Calculated properties

Conduction-band electrons in calcite-type InBO₃ was studied in r2SCAN with spin–orbit coupling, where its Seebeck coefficient (1e+18 cm⁻³ doping, 900 K) equals -537 uV/K, its Seebeck coefficient (1e+19 cm⁻³ doping, 900 K) equals -340 uV/K and its Seebeck coefficient (1e+20 cm⁻³ doping, 900 K) equals -158 uV/K.
Electrons in BaCu2SnS4 in C2 was studied in r2SCAN with spin–orbit coupling, where its Seebeck coefficient (1e+18 cm⁻³ doping, 900 K) equals -513 uV/K, its Seebeck coefficient (1e+19 cm⁻³ doping, 900 K) equals -320 uV/K, its Seebeck coefficient (1e+20 cm⁻³ doping, 900 K) equals -148 uV/K and its Seebeck coefficient (1e+21 cm⁻³ doping, 900 K) equals -55 uV/K.
Within r2SCAN with spin–orbit coupling, conduction-band electrons in Cu₂CdIn₂Se₅ in Cm (remark: The undoped crystal's own electrons and holes change the coefficient by 10 μV/K or more up to 10¹⁸ per cm³ at 300 K, up to 10¹⁹ at 600 K and up to 10¹⁹ at 900 K, and the second set's often at heavier doping and lower temperature too. Those values hang on the gap, and on giving electrons and holes the same relaxation time. r2SCAN can close a real gap. HSE06 gives these bands a gap of 0.58 eV) is found to have a Seebeck coefficient (1e+18 cm⁻³ doping, 900 K) of -58 uV/K and a Seebeck coefficient (1e+19 cm⁻³ doping, 900 K) of -74 uV/K.
Within r2SCAN with spin–orbit coupling, conduction-band electrons in Mg₂ZnO₃ in P3̄m1 is found to have a Seebeck coefficient (1e+18 cm⁻³ doping, 900 K) of -499 uV/K, a Seebeck coefficient (1e+19 cm⁻³ doping, 900 K) of -303 uV/K and a Seebeck coefficient (1e+20 cm⁻³ doping, 900 K) of -129 uV/K.
Holes in La2Si2O7 in P21/c was studied in HSE06 with spin–orbit coupling, where its Seebeck coefficient (1e+18 cm⁻³ doping, 900 K) equals 837 uV/K, its Seebeck coefficient (1e+19 cm⁻³ doping, 900 K) equals 639 uV/K, its Seebeck coefficient (1e+20 cm⁻³ doping, 900 K) equals 442 uV/K and its Seebeck coefficient (1e+21 cm⁻³ doping, 900 K) equals 251 uV/K.
Electrons in Hg2BeTe3 in Cmc21 was studied in r2SCAN with spin–orbit coupling (remark: The undoped crystal's own electrons and holes change the coefficient by 10 μV/K or more up to 10¹⁸ per cm³ at 900 K, and the second set's often at heavier doping and lower temperature too. Those values hang on the gap, and on giving electrons and holes the same relaxation time. r2SCAN usually makes a gap too narrow. HSE06 gives these bands a gap of 0.93 eV), where its Seebeck coefficient (1e+18 cm⁻³ doping, 900 K) equals -352 uV/K, its Seebeck coefficient (1e+19 cm⁻³ doping, 900 K) equals -228 uV/K and its Seebeck coefficient (1e+20 cm⁻³ doping, 900 K) equals -146 uV/K.
Electrons in ZrGeTeSe3 in Cmc21 was studied in r2SCAN with spin–orbit coupling (remark: The undoped crystal's own electrons and holes change the coefficient by 10 μV/K or more up to 10¹⁸ per cm³ at 600 K and up to 10¹⁹ at 900 K, and the second set's often at heavier doping and lower temperature too. Those values hang on the gap, and on giving electrons and holes the same relaxation time. r2SCAN usually makes a gap too narrow. HSE06 gives these bands a gap of 0.86 eV), where its Seebeck coefficient (1e+18 cm⁻³ doping, 900 K) equals -59 uV/K, its Seebeck coefficient (1e+19 cm⁻³ doping, 900 K) equals -354 uV/K, its Seebeck coefficient (1e+20 cm⁻³ doping, 900 K) equals -260 uV/K and its Seebeck coefficient (1e+21 cm⁻³ doping, 900 K) equals -92 uV/K.
Holes in AsSeS in P2₁ was studied in r2SCAN with spin–orbit coupling (remark: The undoped crystal's own electrons and holes change the coefficient by 10 μV/K or more up to 10¹⁸ per cm³ at 900 K, and the second set's often at heavier doping and lower temperature too. Those values hang on the gap, and on giving electrons and holes the same relaxation time. r2SCAN usually makes a gap too narrow. HSE06 gives these bands a gap of 1.90 eV), where its Seebeck coefficient (1e+18 cm⁻³ doping, 900 K) equals 703 uV/K, its Seebeck coefficient (1e+19 cm⁻³ doping, 900 K) equals 516 uV/K, its Seebeck coefficient (1e+20 cm⁻³ doping, 900 K) equals 320 uV/K and its Seebeck coefficient (1e+21 cm⁻³ doping, 900 K) equals 136 uV/K.